Computed values

BaHf2O5 in C2/m, no. 12
functional: DFT-r2SCAN
max. phonon frequency: 833 cm-1
frequency of the uppermost LO branch as q → 0: 818 cm-1
⟨ω_ph⟩: 312 cm-1
Θ_D from the first moment of the phonon DOS: 598 K
widest phononic band gap: 0 cm-1
ZPVE: 58.0 meV per atom

Cu3POSe3 in Cm, no. 8
functional: DFT-r2SCAN
max. phonon frequency: 1019 cm-1
frequency of the uppermost LO branch as q → 0: 1019 cm-1
⟨ω_ph⟩: 205 cm-1
Θ_D from the first moment of the phonon DOS: 393 K
widest phononic band gap: 565 cm-1
ZPVE: 38.1 meV per atom

CrSiSe3 in R-3, no. 148
functional: r2SCAN+rVV10
max. phonon frequency: 578 cm-1
⟨ω_ph⟩: 211 cm-1
Θ_D from the first moment of the phonon DOS: 405 K
widest phononic band gap: 134 cm-1
ZPVE: 39.3 meV per atom
c_v at 298 K: 0.354 J/g·K

Sc4BCl6 in Pbam, no. 55
functional: DFT-r2SCAN
remark: may be too low, without LO-TO splitting
max. phonon frequency: 558 cm-1

Mg3HfZr2N6 in C2/m, no. 12
functional: DFT-r2SCAN
max. phonon frequency: 682 cm-1
frequency of the uppermost LO branch as q → 0: 676 cm-1
⟨ω_ph⟩: 366 cm-1
Θ_D from the first moment of the phonon DOS: 703 K
widest phononic band gap: 0 cm-1
ZPVE: 68.1 meV per atom

AgMg2GaSe4 in I-42m, no. 121
functional: r2SCAN+rVV10
max. phonon frequency: 324 cm-1
frequency of the uppermost LO branch as q → 0: 324 cm-1
⟨ω_ph⟩: 167 cm-1
Θ_D from the first moment of the phonon DOS: 321 K
widest phononic band gap: 43 cm-1
ZPVE: 31.1 meV per atom

TlZr2(PO4)3 in R-3c
functional: DFT-r2SCAN
max. phonon frequency: 1217 cm-1
frequency of the uppermost LO branch as q → 0: 1217 cm-1
⟨ω_ph⟩: 465 cm-1
Θ_D from the first moment of the phonon DOS: 892 K
widest phononic band gap: 352 cm-1
ZPVE: 86.5 meV per atom

BiNiTaO6 in P42nm
functional: r2SCAN+U
max. phonon frequency: 796 cm-1
⟨ω_ph⟩: 347 cm-1
Θ_D from the first moment of the phonon DOS: 666 K
widest phononic band gap: 66 cm-1
ZPVE: 64.5 meV per atom
c_v at 298 K: 0.319 J/g·K

YHfSbO6 in P-31c, no. 163
functional: DFT-r2SCAN
max. phonon frequency: 700 cm-1
frequency of the uppermost LO branch as q → 0: 700 cm-1
⟨ω_ph⟩: 363 cm-1
Θ_D from the first moment of the phonon DOS: 696 K
widest phononic band gap: 38 cm-1
ZPVE: 67.4 meV per atom

Ba2Cu2Te2S in C2/m, no. 12
functional: r2SCAN+rVV10
max. phonon frequency: 278 cm-1
frequency of the uppermost LO branch as q → 0: 278 cm-1
⟨ω_ph⟩: 110 cm-1
Θ_D from the first moment of the phonon DOS: 211 K
widest phononic band gap: 66 cm-1
ZPVE: 20.5 meV per atom

MgZrN2 in I41/amd, no. 141
functional: DFT-r2SCAN
max. phonon frequency: 731 cm-1
frequency of the uppermost LO branch as q → 0: 717 cm-1
⟨ω_ph⟩: 366 cm-1
Θ_D from the first moment of the phonon DOS: 702 K
widest phononic band gap: 0 cm-1
ZPVE: 68.1 meV per atom

GaPSe3S in P1, no. 1
functional: r2SCAN+rVV10
max. phonon frequency: 535 cm-1
frequency of the uppermost LO branch as q → 0: 530 cm-1
⟨ω_ph⟩: 205 cm-1
Θ_D from the first moment of the phonon DOS: 394 K
widest phononic band gap: 71 cm-1
ZPVE: 38.2 meV per atom

CdIn2S4 in Fd-3m
functional: DFT-r2SCAN
max. phonon frequency: 358 cm-1
⟨ω_ph⟩: 187 cm-1
Θ_D from the first moment of the phonon DOS: 358 K
widest phononic band gap: 20 cm-1
ZPVE: 34.7 meV per atom
c_v at 298 K: 0.342 J/g·K
experiment: Debye temperature = 480 K (200 K, calorimetric, effective value from heat capacity at this temperature)

high-temperature monoclinic chromic iodide
functional: r2SCAN+U+rVV10
max. phonon frequency: 257 cm-1
frequency of the uppermost LO branch as q → 0: 255 cm-1
⟨ω_ph⟩: 119 cm-1
Θ_D from the first moment of the phonon DOS: 228 K
widest phononic band gap: 82 cm-1
ZPVE: 22.1 meV per atom

ZrNiP2 in P4/nmm
functional: DFT-r2SCAN
max. phonon frequency: 375 cm-1
⟨ω_ph⟩: 232 cm-1
Θ_D from the first moment of the phonon DOS: 444 K
widest phononic band gap: 13 cm-1
ZPVE: 43.1 meV per atom
c_v at 298 K: 0.420 J/g·K

Na3GdBr6 in P21/c, no. 14
functional: r2SCAN+rVV10
max. phonon frequency: 222 cm-1
frequency of the uppermost LO branch as q → 0: 222 cm-1
⟨ω_ph⟩: 104 cm-1
Θ_D from the first moment of the phonon DOS: 199 K
widest phononic band gap: 0 cm-1
ZPVE: 19.3 meV per atom